Simulation summary

According to LAK on r²SCAN geometries, an O atom (bonded to 1 Ga and 3 Zn; 3.51 Å from the defect) at interstitial H (charge +1; as a hydroxyl; nearest metals Ga at 2.3 Å, Zn at 2.3 Å, Ga at 2.4 Å, Ga at 2.6 Å and Zn at 2.8 Å) in amorphous Ga-Zn mixed oxide with a molar Ga-to-Zn ratio of 1:1 (remark: such values missed their lab check; a learned potential made the glass) has a quadrupole coupling C_Q of ¹⁷O of 2.82 MHz.
At the DFT-PBEsol level, a Co substitutional on Al in α-Al₂O₃ (zero net charge) shows an on-site force constant of Co (softest direction) of 30.4 eV/Å², an on-site force constant of Co (intermediate direction) of 32.0 eV/Å² and an on-site force constant of Co (stiffest direction) of 32.0 eV/Å².
At the RPBE on r²SCAN geometries level, vacancy-mediated Ag diffusion in TaSi₂ (space group P6₂22, hexagonal) (substituting for Si, as a complex with a vacant Si site) (remark: not checked against measurements; activation energies built on it missed their lab check) shows a migration barrier (along [001]) of 0.86 eV, a upper bound on the migration barrier (in all three dimensions) of 1.04 eV and a top of the highest hop in which the guest moves (above the lowest guest-vacancy pair) of 0.62 eV.
According to r²SCAN + spin-orbit coupling + Boltzmann transport with a constant mean free path, Nb2SnC MAX phase (space group P63/mmc) (r2SCAN structure) (remark: not checked against measurements) has a transverse orbital magnetoresistance Δρ/ρ (averaged over three axes, with field times mean free path at 100 T nm) of 1.5 %, a transverse orbital magnetoresistance Δρ/ρ (averaged over three axes, with field times mean free path at 1000 T nm) of 40 %, a longitudinal orbital magnetoresistance Δρ/ρ (averaged over three axes, with field times mean free path at 100 T nm) of 0.22 % and a longitudinal orbital magnetoresistance Δρ/ρ (averaged over three axes, with field times mean free path at 1000 T nm) of 5.8 %.
At the DD-PBE0 level, oxygen vacancy in low-density amorphous InGaZnO₄ (4.75 g/cm³) (model 1 (168 atoms/cell), Fermi level at EC, reservoir ½O₂) (remark: a learned potential made the glass; not checked against measurements) shows a lowest formation energy plus long-range migration barrier (charge +2) of 5.82 eV.
According to HSE06 on r²SCAN geometries, arsenic replacing tellurium at the intrinsic stacking fault on the (111) plane in CdTe (space group F-43m, cubic) (q = -1) (remark: not checked against measurements) has a segregation energy (on the site nearest the fault plane, negative if bound, from the side of the polar fault on which the guest's energy is lower) of 0.023 eV and a segregation energy (on the lowest site near the fault, negative if bound, from the side of the polar fault on which the guest's energy is lower) of 0.007 eV.
At the r²SCAN+rVV10 level, Si(nPr)(OMe)3 adsorbed on bare Cu2O(111) (coverage 0.81 × 10¹⁴ cm⁻², molecular state) (remark: not checked against measurements) shows an adsorption energy (negative if bound) of -1.99 eV.
At the r²SCAN+rVV10 level, 5-atom Al cluster on the Mo(110) surface (most stable structure that is 3D or stands on the surface) shows a shortest Al-Al distance within the cluster of 2.56 Å, a shortest distance to a surface Mo atom of 2.52 Å, a net Hirshfeld spin moment on the cluster of 0.0 μB and an adhesion energy against the free cluster frozen in this shape (positive if bound) of 12.68 eV.
According to RPBE//rev-vdW-DF2, an adlayer of atomic F on Si-terminated tetragonal WSi2(112) (1.24 nm² cell) (remark: not checked against measurements) has a mean formation energy per adsorbate (0.8 per nm², against F2(g)) of -4.28 eV, a mean formation energy per adsorbate (2.4 per nm², against F2(g)) of -4.24 eV and a mean formation energy per adsorbate (4.8 per nm², against F2(g)) of -4.18 eV.
According to r²SCAN+rVV10, beryllium- and titanium-codoped wurtzite GaN, with 12.5% and 12.5% of cation sites occupied, respectively (zero pressure, one Ga₃₆Be₆Ti₆N₄₈ SQS) has a density of 5.562 g/cm³, an effective polar phonon frequency (perpendicular to c) of 552 cm-1 and an effective polar phonon frequency (along c) of 501 cm-1.
According to HSE06 on r²SCAN geometries, interstitial H at the coherent twin boundary on (111) in SiC (space group F-43m) (a rotation twin, charge +1) (remark: not checked against measurements) has a segregation energy (on the lowest site in the fault, negative if bound, from the side of the polar fault on which the guest's energy is lower) of 0.046 eV and a segregation energy (on the lowest site near the fault, negative if bound, from the side of the polar fault on which the guest's energy is lower) of -0.008 eV.
At the HSE06-D3(BJ)//r²SCAN+rVV10 level, the reaction O-SiH2(NEt2)* + H → O-SiH(NEt2)* + H2 (hydrogen abstraction by a radical; following O-H* + SiH2(NEt2)2 → O-SiH2(NEt2)* + HNEt2; the grafted Si is bonded to one O of the surface) on silanol-terminated SiO₂(101) in the α-cristobalite structure, αOH = 4.9 OH/nm² (single silanols only) (surface cell area 1.63 nm²) (remark: not checked against measurements) shows an adsorption energy before reaction (negative if bound) of -0.02 eV, a reaction energy (from the separated reactants to the separated products) of -0.50 eV, a reaction energy (from the separated reactants to the adsorbed products, before desorption) of -0.57 eV and a desorption energy of the gaseous product of 0.07 eV.
At the DFT-PBEsol level, substitutional Cd in alpha-Ti (space group P6₃/mmc, hexagonal) (remark: this method missed its lab check) shows a relaxation volume of 2.5 Å³, a slope of the formation energy with tensile biaxial strain in the (001) plane of 7 meV/% and a slope of the formation energy with tensile strain under uniaxial stress along [100] of 2 meV/%.
According to DFT-r2SCAN, an In atom (bonded to 5 O; 3.55 Å from the defect) at interstitial H (charge +1; as a hydroxyl; nearest metals Zn at 2.3 Å, Zn at 2.3 Å, In at 2.6 Å, In at 2.9 Å and In at 3.0 Å) in amorphous In-Ga-Zn-O (In:Ga:Zn = 3:1:2) (remark: such values missed their lab check, which had only other elements; a learned potential made the glass; the sign means little, as η is near 1) has a quadrupole coupling C_Q of ¹¹⁵In of 277 MHz and a field-gradient asymmetry η of 0.92.
According to DFT-r2SCAN, SiGe (space group F-43m) doped with 8.7×10²⁰ cm⁻³ C occupying 3.7% of the Ge sublattice (atomically ordered alloy, neutral dopants on a regular lattice, r2SCAN cell of the dopant-free crystal, SOC off) (remark: not checked against measurements) has a number of free carriers per dopant in the host's bands of 0.00.
According to optB88-vdW//r²SCAN+rVV10, the reaction OH* + imidazole → N2C3H3* + H2O on amorphous HfO₂ surface bearing 6.7 OH groups per nm² (1.19 nm² surface unit cell) (remark: r2SCAN+rVV10 missed its lab check on barriers; one patch of a glass that a learned potential made) has an activation barrier (from the adsorbed state) of 0.77 eV and a transition-state energy (relative to the separated reactants) of -0.76 eV.
At the rev-vdW-DF2 level, CH₃ on clean NiAl(110) (coverage 1.08 × 10¹⁴ cm⁻², molecular state) shows a shortest bond from adsorbate C to surface Al of 2.17 Å.
According to DFT-PBEsol, a supported Ti_5 cluster on bare θ-TaN(0001), Ta-terminated (lowest-energy structure found, unreacted with the surface) (remark: the same calculation in r2SCAN+rVV10 missed its lab check) has a binding energy per atom against isolated adatoms (positive if bound) of 0.21 eV, an energy to detach one atom as an isolated adatom of 0.37 eV, an energy per atom relative to the bulk metal of -0.06 eV, a binding energy per atom against free atoms (positive if bound) of 5.89 eV and an energy to split into adsorbed clusters of 3 and 2 atoms of 0.27 eV.
At the HSE06 on r²SCAN geometries level, a Ga atom (bonded to 4 O; to 5 O without the defect; 2.19 Å from the defect) at an O vacancy holding two H (charge +2; as one H on metal and a hydroxyl; the missing O was bonded to 1 In, 2 Ga and 1 Zn; nearest metals Ga at 1.7 Å, Ga at 2.2 Å, In at 2.4 Å, Zn at 2.5 Å and Zn at 3.6 Å) in amorphous In-Ga-Zn oxide (In:Ga:Zn = 1:2:1) (remark: such values missed their lab check; a learned potential made the glass; the sign means little, as η is near 1) shows a quadrupole coupling C_Q of ⁷¹Ga of -19.3 MHz.
According to HSE06-D3(BJ)//r²SCAN+rVV10, HfCl4 adsorbed on hydroxylated hexagonal La₂O₃(0001) (10.0 OH/nm²) (1.20 nm² surface unit cell) (remark: not checked against measurements; includes a rearrangement of the surface; the slab has a lower form; the surface has many forms, and lower ones may exist) has a molecular adsorption energy (negative if bound) of -4.25 eV.
At the PBE0-D3(BJ)//ωB97X-D3(BJ) level, gaseous RhOF2 (name: difluorooxorhodium) shows an electronic energy of the quartet relative to the doublet of 0.47 eV.
According to r²SCAN+rVV10, orthorhombic Pca2_1 HfO₂:Zr with Zr on 50% of cation sites and the dopants put into adjacent cation planes in turn, the planes normal to the polar phase's c axis (fully relaxed Hf₁₆Zr₁₆O₆₄ supercell) has a mean Born effective charge of Zr of 5.33 e, a mean Born effective charge of Hf of 5.25 e and a mean Born effective charge of O of -2.65 e.
According to B2GP-PLYP-D3(BJ)//ωB97X-D3(BJ), the CdBr⁻ + Br dissociation channel of electron attachment to an isolated CdBr₂ molecule (remark: not checked against measurements) has a thermochemical threshold energy at 0 K of 0.97 eV.
At the rev-vdW-DF2 level, dissociation of adsorbed CH₂OH into adsorbed HCHO and an adsorbed H atom on Si-terminated IrSi(011) (axes b < a < c) shows a O-H distance in the transition state (breaking bond) of 1.26 Å, a magnitude of the transition state's imaginary frequency (rigid slab) of 1292 cm-1, a net Bader charge on the adsorbate in the transition state of -0.53 e and a zero-point correction to the forward barrier of -0.16 eV.